formula; symmetry; case; method; remark; result
Mg2Si; Fm-3m; -1% uniaxial strain along [111]; vdW-DF3-opt2; -; "E_strained − E_unstrained 0.747 meV/atom; tension-positive uniaxial stress -1.107 GPa"
YAP (AlYO3); -; -2.4% biaxial strain in the (001) plane; PET-MAD-S 1.6 (machine-learned potential); -; "E_strained − E_unstrained 14.50 meV/atom; direction-averaged in-plane stress σip (positive for tension) -9.919 GPa"
InAuHf; F-43m, no. 216; +2% biaxial strain in the (001) plane; PET-OMat-S (machine-learned potential); -; "E_strained − E_unstrained 8.625 meV/atom; direction-averaged in-plane stress σip (positive for tension) 3.002 GPa"
Ru5TaSi4; P4/mmm, no. 123; +1.5% biaxial strain in the (110) plane; GAM; doubtful; E_strained − E_unstrained 7.860 meV/atom
Hg3Mg2Se3Te2; R3m, no. 160; -1.5% biaxial strain in the (0001) plane; PBEsol+D3(BJ); -; "E_strained − E_unstrained 2.928 meV/atom; direction-averaged in-plane stress σip (positive for tension) -1.160 GPa"
YScIn2N4; C2/m; +2.4% biaxial strain in the (001) plane, other dimensions held; MACE-MPA-0 (machine-learned potential); -; "E_strained − E_unstrained 14.64 meV/atom; direction-averaged in-plane stress σip (positive for tension) 7.081 GPa"
GaBP2; R3m, no. 160; +2% biaxial strain in the (0001) plane; optPBE-vdW; -; "E_strained − E_unstrained 8.669 meV/atom; direction-averaged in-plane stress σip (positive for tension) 4.147 GPa"
AuLiH2; R-3m, no. 166; +3% uniaxial strain along [0001], other dimensions held; WC; -; "E_strained − E_unstrained 2.528 meV/atom; tension-positive uniaxial stress 2.888 GPa"